Calculations on an O atom (neighbours Ga at 1.83 Å (which has 4 O), Ga at 1.87 Å (4 O), Zn at 2.01 Å (4 O); H at 2.13 Å; 2.13 Å from the defect) at interstitial H (charge 0; as H on metal; nearest metals Zn at 1.9 Å, Ga at 1.9 Å, Ga at 2.2 Å, Ga at 2.9 Å and Zn at 2.9 Å) in amorphous oxide of Ga and Zn in the atomic ratio 5:1 with DFT (r2SCAN) (remark: a learned potential made the glass; this form is never the stable one in HSE06) yield a s contribution to the local spin moment in the PAW sphere of 0.005 electrons and a p spin population ρp inside the atom's PAW sphere of 0.099 electrons.

Calculations on a Ga atom (neighbours O at 1.82, 1.83, 1.91 and 2.21 Å; nearest metal Zn at 3.02 Å; 1.85 Å from the defect) at an O vacancy (charge +1; the missing O was bonded to 1 Ga and 2 Zn; nearest metals Zn at 1.8 Å, Ga at 1.8 Å, Ga at 2.8 Å, Zn at 2.9 Å and Zn at 3.4 Å) in amorphous 1:3:6 indium-gallium-zinc oxide with DFT (r2SCAN) (remark: a learned potential made the glass; it may ionize in a larger cell; this form is never the stable one in HSE06) yield a s contribution to the local spin moment in the PAW sphere of 0.043 electrons, a p spin population ρp inside the atom's PAW sphere of 0.050 electrons and a d-orbital spin population in the atom's PAW sphere of 0.007 electrons.

Calculations on an In atom (neighbours O at 2.09, 2.14 and 2.17 Å; H at 2.25 Å; nearest metal Zn at 2.79 Å; 1.63 Å from the defect) with the most spin in its sphere at an O vacancy holding one H (charge 0; as H on metal; the missing O was bonded to 1 In and 3 Zn; nearest metals In at 1.6 Å, Zn at 2.2 Å, Zn at 2.3 Å, Zn at 3.0 Å and In at 3.2 Å) in amorphous InGaZnO4 with HSE06 on r2SCAN geometries (remark: a learned potential made the glass; it may ionize in a larger cell; this form is never the stable one in HSE06) yield a s contribution to the local spin moment in the PAW sphere of 0.157 electrons, a p spin population ρp inside the atom's PAW sphere of 0.062 electrons and a d-orbital spin population in the atom's PAW sphere of 0.006 electrons.

With HSE06 on r2SCAN geometries, we obtain for a Zn atom (neighbours O at 1.81, 1.89 and 1.91 Å; nearest metal In at 2.99 Å; 3.75 Å from the defect) at an O vacancy holding one H (charge 0; as H on metal; the missing O was bonded to 3 In and 1 Zn; nearest metals Zn at 1.9 Å, In at 2.2 Å, In at 2.8 Å, In at 3.4 Å and Zn at 3.8 Å) in amorphous In-Ga-Zn oxide (In:Ga:Zn = 1:1:2) (remark: a learned potential made the glass; this form is never the stable one in HSE06) a s contribution to the local spin moment in the PAW sphere of -0.004 electrons, a p spin population ρp inside the atom's PAW sphere of 0.002 electrons and a d-orbital spin population in the atom's PAW sphere of 0.013 electrons.

With DFT (r2SCAN), we obtain for an O atom (neighbours Ga at 1.84 Å (which has 4 O), Ga at 2.05 Å (6 O), In at 2.16 Å (5 O); 3.23 Å from the defect) at an O vacancy (charge +1; the missing O was bonded to 1 In and 2 Zn; nearest metals In at 2.0 Å, Zn at 2.0 Å, Zn at 2.5 Å, In at 3.4 Å and In at 3.4 Å) in amorphous 1:3:2 indium-gallium-zinc oxide (remark: a learned potential made the glass; this form is never the stable one in HSE06) a s contribution to the local spin moment in the PAW sphere of 0.004 electrons and a p spin population ρp inside the atom's PAW sphere of 0.046 electrons.

With LAK on r2SCAN geometries, we obtain for a Ga atom (neighbours O at 1.81, 1.83, 1.90 and 1.90 Å; nearest metal Ga at 3.02 Å; 4.14 Å from the defect) at interstitial H (charge 0; as H on metal; nearest metals Ga at 1.8 Å, Ga at 1.9 Å, Ga at 2.4 Å, Ga at 2.9 Å and Ga at 3.0 Å) in amorphous Ga2O3 (a-Ga2O3) (remark: a learned potential made the glass; the structure isn't a minimum in HSE06; this form is never the stable one in HSE06) a s contribution to the local spin moment in the PAW sphere of 0.002 electrons, a p spin population ρp inside the atom's PAW sphere of 0.003 electrons and a d-orbital spin population in the atom's PAW sphere of 0.001 electrons.

Calculations on a Ga atom (neighbours O at 1.84, 1.85, 1.87 and 1.87 Å; nearest metal Ga at 2.89 Å; 4.46 Å from the defect) at an O vacancy (charge +1; the missing O was bonded to 3 Ga; nearest metals Ga at 1.9 Å, Ga at 2.3 Å, Zn at 2.8 Å, Ga at 3.0 Å and Zn at 3.4 Å) in amorphous oxide of Ga and Zn in the atomic ratio 1:1 with LAK on r2SCAN geometries (remark: a learned potential made the glass; this form is never the stable one in HSE06) yield a s contribution to the local spin moment in the PAW sphere of 0.003 electrons, a p spin population ρp inside the atom's PAW sphere of 0.003 electrons and a d-orbital spin population in the atom's PAW sphere of 0.001 electrons.

Calculations on an O atom (neighbours Zn at 1.96 Å (which has 4 O), Zn at 2.00 Å (5 O), In at 2.19 Å (6 O), In at 2.31 Å (6 O); H at 2.23 Å; 2.23 Å from the defect) at interstitial H (charge 0; as H on metal; nearest metals Zn at 1.7 Å, In at 2.1 Å, In at 2.5 Å, Zn at 2.9 Å and Zn at 3.0 Å) in amorphous oxide of In and Zn in the atomic ratio 1:2 with DFT (r2SCAN) (remark: a learned potential made the glass; the structure isn't a minimum in HSE06; this form is never the stable one in HSE06) yield a s contribution to the local spin moment in the PAW sphere of 0.005 electrons and a p spin population ρp inside the atom's PAW sphere of 0.137 electrons.

Calculations on a Ga atom (neighbours O at 1.83, 1.84, 1.85 and 1.85 Å; nearest metal Ga at 2.85 Å; 4.64 Å from the defect) at an O vacancy (charge +1; the missing O was bonded to 3 Ga; nearest metals Ga at 1.7 Å, Ga at 1.8 Å, Ga at 2.3 Å, Ga at 2.7 Å and Ga at 3.4 Å) in amorphous oxide of In and Ga in the atomic ratio 1:5 with LAK on r2SCAN geometries (remark: a learned potential made the glass; the structure isn't a minimum in HSE06; this form is never the stable one in HSE06) yield a s contribution to the local spin moment in the PAW sphere of 0.003 electrons, a p spin population ρp inside the atom's PAW sphere of 0.003 electrons and a d-orbital spin population in the atom's PAW sphere of 0.000 electrons.

Calculations on a Zn atom (neighbours O at 1.92, 1.94 and 1.98 Å; H at 1.68 Å; nearest metal Zn at 2.80 Å; 1.68 Å from the defect) at an O vacancy holding two H (charge +1; as two H on metals; the missing O was bonded to 1 In and 3 Zn; nearest metals Zn at 1.9 Å, Zn at 2.1 Å, Zn at 2.2 Å, In at 2.4 Å and Zn at 3.0 Å) in amorphous oxide of In and Zn in the atomic ratio 1:3 with DFT (r2SCAN) (remark: a learned potential made the glass; the structure isn't a minimum in HSE06; this form is never the stable one in HSE06) yield a s contribution to the local spin moment in the PAW sphere of 0.000 electrons, a p spin population ρp inside the atom's PAW sphere of 0.018 electrons and a d-orbital spin population in the atom's PAW sphere of 0.044 electrons.

Calculations on an O atom (neighbours Ga at 1.85 Å (which has 3 O), Zn at 1.90 Å (3 O), Zn at 1.97 Å (4 O); 3.13 Å from the defect) at an O vacancy (charge +1; the missing O was bonded to 1 Ga and 2 Zn; nearest metals Ga at 1.7 Å, Zn at 2.0 Å, Zn at 2.1 Å, Zn at 3.0 Å and Ga at 3.5 Å) in amorphous 2:1:3 indium-gallium-zinc oxide with LAK on r2SCAN geometries (remark: a learned potential made the glass; this form is never the stable one in HSE06) yield a s contribution to the local spin moment in the PAW sphere of 0.005 electrons and a p spin population ρp inside the atom's PAW sphere of 0.064 electrons.

Calculations on an In atom (neighbours O at 2.10, 2.11, 2.12, 2.16 and 2.20 Å; nearest metal Zn at 3.03 Å; 5.16 Å from the defect) at an O vacancy (charge +1; the missing O was bonded to 1 In, 1 Ga and 2 Zn; nearest metals Ga at 1.8 Å, Zn at 2.0 Å, In at 2.5 Å, Zn at 2.6 Å and Ga at 3.2 Å) in amorphous 1:1:4 indium-gallium-zinc oxide with LAK on r2SCAN geometries (remark: a learned potential made the glass; this form is never the stable one in HSE06) yield a s contribution to the local spin moment in the PAW sphere of 0.001 electrons, a p spin population ρp inside the atom's PAW sphere of 0.001 electrons and a d-orbital spin population in the atom's PAW sphere of 0.001 electrons.